ZnB4O7 in Cmcm
functional: r2SCAN
calculated density: 4.05 g/cm³
E_compound − E_competing phases: 22 meV atom⁻¹
cohesive energy (E_coh): 6.26 eV/atom